[r2SCAN with spin–orbit coupling] BiAc3Rb4S8 [R-3m]: r2SCAN gap with the coupling = 2.53 eV
[r2SCAN] Ru3YSi2 [P6/mmm]: net moment = 0.16 μB/atom
[GW (G0W0 from r2SCAN)] cubic gallium phosphide: calculated least direct gap = 2.89 eV, quasiparticle weight at valence top = 0.78, quasiparticle weight at conduction bottom = 0.80, calculated band gap with spin-orbit coupling = 2.39 eV, calculated least direct gap with spin-orbit coupling = 2.87 eV; vs measured: smallest direct gap 2.76 eV (E0 transition), band gap 2.26 eV (cubic, 300 K)
[r2SCAN shifted to the HSE06 gap] SbP4O12 [P-1]: onset of direct absorption at 1 per μm = 3.64 eV, calculated onset above band gap = 0.05 eV, onset of direct absorption at 10 per μm = 3.69 eV, direct absorption at 589 nm = 0.00 per μm, efficiency of an ideal solar cell 0.5 μm thick by direct absorption = 0.7 %
[r2SCAN+U] FeSn2V3P6O24 [P1]: elastic constant (C24) = 1.9 GPa, elastic constant (C25) = -0.2 GPa, elastic constant (C26) = -0.5 GPa, elastic constant (C34) = 4.1 GPa, elastic constant (C35) = -0.5 GPa, elastic constant (C36) = 0.5 GPa
[r2SCAN shifted to the HSE06 gap] Li3NdSe3 [R-3]: refractive index at long wavelengths = 2.25, electronic permittivity = 5.07, refractive index at 589 nm = 2.39, birefringence at long wavelengths = 0.034, birefringence at 589 nm = 0.046, Abbe number = 12
[r2SCAN] Zr6CrAl2 [P-62m]: field gradient Vzz (Cr) = 4.57 ×10²¹ V/m², field gradient's asymmetry (Cr) = 0.11, quadrupole coupling size (Cr) = 16.6 MHz, highest NQR line (Cr) = 8.30 MHz, field gradient Vzz (Al) = 3.20 ×10²¹ V/m², field gradient's asymmetry (Al) = 0.02
[r2SCAN] Ga3Au4La2Ge [P-4m2]: states at the Fermi level per eV per atom of its element (Ge 4p) = 0.29
[r2SCAN] RhPdCuSe4 [Imma]: mean Bader basin volume (Cu) = 15.7 Å³, mean Bader basin volume (Pd) = 15.5 Å³, mean Bader basin volume (Rh) = 15.2 Å³, mean Bader basin volume (Se) = 23.4 Å³
[r2SCAN+rVV10] C10H10N2NaO4ReS2 [P-1]: mean Bader charge (S) = -0.34 e
[r2SCAN] quaternary Heusler VFeCoAl [F-43m]: elastic constant (C11) = 318 GPa, elastic constant (C12) = 113 GPa, elastic constant (C44) = 142 GPa
[r2SCAN] Pt2Ca4Sr [P2_1/m]: states at the Fermi level per eV per atom of its element (Sr 4d) = 0.43, states at the Fermi level per eV per atom of its element (Ca 3d) = 0.30, states at the Fermi level per eV per atom of its element (Pt 5d) = 0.077
[r2SCAN] AlCuTeS [Cc]: elastic constant (C44) = 45.3 GPa, elastic constant (C55) = 45.8 GPa, elastic constant (C66) = 21.5 GPa, elastic constant (C15) = -1.8 GPa, elastic constant (C25) = 0.8 GPa, elastic constant (C35) = -1.7 GPa
[r2SCAN] Ag2BAsS4 [Pmn21]: nearest neighbours (B–S) = 1.90 Å, nearest neighbours (As–S) = 2.27 Å, nearest neighbours (Ag–S) = 2.50 Å
[r2SCAN+rVV10] UOCl [R-3m]: net moment = 0.00 μB/atom
[r2SCAN] SnAgPt2 [Fm-3m]: nearest neighbours (Pt–Ag) = 2.80 Å, nearest neighbours (Pt–Sn) = 2.80 Å
[r2SCAN with spin–orbit coupling] TiCo4Ga3 [I4/mmm]: orbital moments (spins along c, Co) = 0.032 μB, orbital moments (spins along a, Co) = 0.034 μB
[r2SCAN+rVV10] LiNaGeBr4 [Imma]: electrons per atom (filled shells, Ge 4s) = 2.0, band centre from the valence band top (filled shells, Ge 4s) = -6.08 eV, electrons per atom (filled shells, Ge 4p) = 1.6, electrons per atom (filled shells, Br 4p) = 5.5, band centre from the valence band top (filled shells, Br 4p) = -2.07 eV
[r2SCAN+U] CsMnGa2(PO4)3·2H2O [C2/c]: mean Bader basin volume (Cs) = 34.3 Å³, mean Bader basin volume (Mn) = 10.3 Å³, mean Bader basin volume (Ga) = 7.8 Å³, mean Bader basin volume (H) = 1.8 Å³, mean Bader basin volume (P) = 2.8 Å³, mean Bader basin volume (O) = 15.7 Å³
[r2SCAN+U] MgCuP2O7 [P2_1/c]: mean Bader basin volume (Cu) = 10.2 Å³, mean Bader basin volume (Mg) = 4.8 Å³, mean Bader basin volume (P) = 2.7 Å³, mean Bader basin volume (O) = 14.0 Å³
[r2SCAN] NiZr3Hf3Sb2 [P-62m]: nearest neighbours (Hf–Ni) = 2.59 Å, nearest neighbours (Zr–Sb) = 2.98 Å
[r2SCAN+rVV10] Rb3CsS2 [P-4m2]: energy above hull = 22 meV/atom, cohesive energy = 2.80 eV/atom, density = 3.16 g/cm³
[r2SCAN+rVV10] Sn4SbP2 [R-3m]: bulk modulus = 56 GPa
[r2SCAN] Y2As4O9 [P-1]: r2SCAN gap without the coupling = 3.60 eV
[r2SCAN] Na2MnTi2Se6 [C2/m]: electron density of states mass = 3.8 m_e, effective density of conduction states at 300 K = 1.9e+20 per cm³, distance to the next conduction band of its spin = 0.00 eV, distance to the conduction bottom of the other spin = 0.03 eV, hole mass = 0.55 m_e, hole density of states mass = 1.5 m_e
[r2SCAN] Zn2LaPN4 [I-42m]: bulk modulus = 165 GPa
[r2SCAN] CaLaCr2O6 [Pmn21]: mean spins with what they induce (Cr) = 2.43 μB
[HSE06] HgYNa2F8 [P-1]: sizes of the largest moments within atomic spheres (Hg) = 0.35 μB, sizes of the largest moments within atomic spheres (F) = 0.17 μB
[r2SCAN] manganese borohydride [I4_1/acd]: elastic constant (C11) = 44.9 GPa, elastic constant (C12) = 14.6 GPa, elastic constant (C13) = 25.9 GPa, elastic constant (C33) = 62.7 GPa, elastic constant (C44) = 21.8 GPa, elastic constant (C66) = 7.6 GPa
[r2SCAN+rVV10] C10H8Cl3NOS [P-1]: quadrupole coupling size (N) = 4.60 MHz, highest NQR line (N) = 3.65 MHz, field gradient Vzz (S) = -28.5 ×10²¹ V/m², field gradient's asymmetry (S) = 0.60, quadrupole coupling size (S) = 47.8 MHz, highest NQR line (S) = 25.3 MHz
[r2SCAN+rVV10] Tl3Se4H4 [P-1]: plasma frequency = 3.15 eV, rms Fermi velocity = 7.85 ×10⁵ m/s, resistivity times mean free path = 39.4 ×10⁻¹⁶ Ω m², lowest plasma frequency = 0.64 eV, highest plasma frequency = 5.25 eV, resistivity times mean free path along best axis = 14.2 ×10⁻¹⁶ Ω m²
[r2SCAN] Ag3Ba [Pnma]: plasma frequency = 3.40 eV, rms Fermi velocity = 5.73 ×10⁵ m/s, resistivity times mean free path = 25.7 ×10⁻¹⁶ Ω m², lowest plasma frequency = 3.09 eV, highest plasma frequency = 3.94 eV, resistivity times mean free path along best axis = 20.0 ×10⁻¹⁶ Ω m²